Computed values

With PBEsol on HSE06 geometries, we obtain for a Mn dopant on a Sn site in rutile tin dioxide (charge -1, spin 2, about C2h symmetry, nucleus: Sn with 6 O at 2.04 to 2.08 Å, 3.69 Å from the atom with the most spin, mean of 4 alike) (remark: the isotropic part lacks core polarization) an isotropic ¹¹⁹Sn hyperfine coupling a of -102 MHz and an axial ¹¹⁹Sn hyperfine coupling b (A∥ = a + 2b) of -1.07 MHz.
Calculations on tetragonal (P42/nmc) Hf0.5Zr0.5O2 with Ba on 6.25% of the cation sites and compensating vacancies on 3.12% of the O sites (clamped to the polar phase's (111) plane at 0% biaxial strain, in its own lowest orientation, one quasi-random Hf15Zr15Ba2O62 cell) with HSE06 on r2SCAN+rVV10 geometries (remark: not checked against measurements; the tetragonal cell is distorted, and is tetragonal only on average) yield a highest filled level relative to the polar Pca21 film's (aligned at the anions) of -0.11 eV and a lowest empty level relative to the polar Pca21 film's (aligned at the anions) of 0.11 eV.
With rev-vdW-DF2, we obtain for the band of the antisymmetric N-C stretch of CH3 bonded to N (mixed with the rock of CH3 bonded to N; the higher in wavenumber of 2 such; 4 modes per cell) at the reacting site after the step Hf(NMe2)4 → Hf(NMe2)3* + NMe2* on bare Al(111) (1.1 nm² cell) (remark: not checked against measurements; the product may have lower forms) an infrared intensity (per cell, field normal to the surface) of 3.6 km/mol.
Calculations on a near-interface V_As in a pseudomorphic Al0.25Ga0.75As/GaAs(001) heterostructure (in the Al0.25Ga0.75As, 5.0 Å away from interface 1, site bonded to 1 aluminum and 3 gallium atoms) with HSE06 (remark: one site in one model; the defect moves or rebonds away from this site) yield a net spin moment (charge state -3) of 0.00 μB and a shortest distance across the vacancy, Ga-Ga (charge state -3) of 2.41 Å.
Calculations on a Ga atom (bonded to 4 O; 3.80 Å from the defect) at interstitial H (charge -1; as a hydroxyl; nearest metals In at 2.4 Å, In at 2.5 Å, In at 2.5 Å, In at 2.9 Å and Ga at 3.2 Å) in amorphous In-Ga oxide (In:Ga = 2:1) with LAK on r2SCAN geometries (remark: such values missed their lab check; a learned potential made the glass; it may ionize in a larger cell; metals trap two of the electrons, and in HSE06 such forms are almost never as stable as charge +1; includes a lasting rearrangement of the glass) yield a quadrupole coupling C_Q of ⁷¹Ga of 4.1 MHz.
With PBEsol on HSE06 geometries, we obtain for an Ag dopant on a Si site in 3C-silicon carbide (3C polytype, charge -2, spin 1/2, about C3v symmetry, nucleus: C with 4 Si at 1.87 to 1.90 Å, 6.4 Å from the atom with the most spin, mean of 3 alike) (remark: a mean over unlike nuclei or directions) an isotropic ¹³C hyperfine coupling a of 10.1 MHz, an axial ¹³C hyperfine coupling b (A∥ = a + 2b) of 1.53 MHz and a net spin on the atom (in its Voronoi cell) of 0.015 electrons.
With LAK on r2SCAN geometries, we obtain for an O atom (bonded to 1 In, 1 Ga and 1 Zn at 1.81 to 2.08 Å) in amorphous indium gallium zinc oxide with an atomic ratio of In:Ga:Zn = 3:1:1 (melt-quench model no. 6, without defects) (remark: such values missed their lab check; a learned potential made the glass) a quadrupole coupling C_Q of ¹⁷O of 4.12 MHz.
Calculations on Zr solute at the Σ5(210)[001] STGB in fcc Rh (solute on the Rh site 1.9 Å away from the interface plane, boundary area of 0.81 nm² per solute atom) with r2SCAN (remark: this method missed its lab check) yield a segregation energy from a substitutional site in bulk Rh (negative if bound) of -0.58 eV.
With r2SCAN+rVV10, we obtain for the etch step (*Si)2(*SiH)SiH + H(g) → (*Si)(*SiH)SiH2 + *Si• (H• breaking the Si-Si back bond; biaxially strained by +2%) on H-terminated Si(100)-(2×1) (one H per dimer atom) (1.23 nm² supercell) (remark: its k-points omit Γ, so the gap may be too wide) a calculated gap of the thin slab with its surface states (before the step) of 1.65 eV and a calculated gap of the thin slab with its surface states (with the products adsorbed) of 0.98 eV.
Calculations on a Ga atom (bonded to 5 O; 2.58 Å from the defect) at interstitial H (charge -1; as a hydroxyl; nearest metals Ga at 2.6 Å, Ga at 2.6 Å, Ga at 2.7 Å, Ga at 2.8 Å and Ga at 3.0 Å) in amorphous In-Ga oxide (In:Ga = 1:5) with LAK on r2SCAN geometries (remark: such values missed their lab check; a learned potential made the glass; metals trap two of the electrons, and in HSE06 such forms are almost never as stable as charge +1; includes a lasting rearrangement of the glass) yield a quadrupole coupling C_Q of ⁷¹Ga of 16.3 MHz.
Calculations on the metathesis reaction ZrF4 + SiH2I2 → ZrF3I + SiH2FI in the gas phase with PW6B95-D3(BJ)//ωB97X-D3(BJ) (remark: not checked against measurements) yield an activation enthalpy at 298 K (from separated reactants, singlet path) of 30.6 kJ/mol.
With PBEsol on HSE06 geometries, we obtain for a Ru dopant on a Zr site in baddeleyite (zirconia) (charge +2, spin 1, about C1 symmetry, nucleus: Zr with 7 O at 2.04 to 2.27 Å, 3.45 Å from the atom with the most spin) (remark: hardly checked against measurements for such a metal; the ground state is unsure; the isotropic part is numerically unsure by about 3 MHz; the isotropic part lacks core polarization) an isotropic ⁹¹Zr hyperfine coupling a of -5.19 MHz.